{"compound": "lithium magnesium vanadium oxide LiMgVO₄", "space_group": "Cmcm", "method": "r²SCAN", "conduction-band effective mass [mₑ]": 5.10}
{"compound": "C₃H₉ClN₂O₂", "space_group": "P2₁", "method": "r²SCAN+rVV10", "conduction-band effective mass [mₑ]": 4.30}
{"compound": "YbClF", "space_group": "P4/nmm", "method": "r²SCAN", "conduction-band effective mass [mₑ]": 0.61}
{"compound": "MnF2", "space_group": "Fm-3m", "method": "r²SCAN+U", "conduction-band effective mass [mₑ]": 0.49}
{"compound": "Ba₂EuB₆O₁₂", "space_group": "R3̄", "method": "r²SCAN", "conduction-band effective mass [mₑ]": 0.57}
{"compound": "Mg₂TiGeN₄", "space_group": "Pmn2₁", "method": "r²SCAN", "conduction-band effective mass [mₑ]": 1.40}
{"compound": "KScGeTe₃", "space_group": "P2₁/m", "method": "r²SCAN+rVV10", "conduction-band effective mass [mₑ]": 0.36}
{"compound": "strontium tin arsenide Sr₃Sn₂As₄", "space_group": "P2₁/c", "method": "r²SCAN+rVV10", "conduction-band effective mass [mₑ]": 0.55}
{"compound": "Cu2CoSeO6", "space_group": "P-1", "method": "r²SCAN+U", "conduction-band effective mass [mₑ]": 4.80}
{"compound": "potassium lanthanum yttrium sulfide K₄La₃YS₈", "space_group": "R3̄m", "method": "r²SCAN+rVV10", "conduction-band effective mass [mₑ]": 0.74}
{"compound": "barium silver fluoride BaAgF₆", "space_group": "P1̄", "method": "r²SCAN", "conduction-band effective mass [mₑ]": 9.10}
{"compound": "C₂H₅Cd₂N₅O₈S₂", "space_group": "P1̄", "method": "r²SCAN+rVV10", "conduction-band effective mass [mₑ]": 0.67}
{"compound": "cesium rhodium bromide Cs₂RhBr₅", "space_group": "I4mm", "method": "r²SCAN+rVV10", "conduction-band effective mass [mₑ]": 1.10}
{"compound": "BaSrP₂O₇", "space_group": "Pnma", "method": "r²SCAN", "conduction-band effective mass [mₑ]": 0.55}
{"compound": "cesium praseodymium actinium oxide Cs₃PrAc₂O₆", "space_group": "C2/m", "method": "r²SCAN", "conduction-band effective mass [mₑ]": 0.54}
{"compound": "Tl3NdAc2Te6", "space_group": "C2/m", "method": "r²SCAN+rVV10", "conduction-band effective mass [mₑ]": 0.59}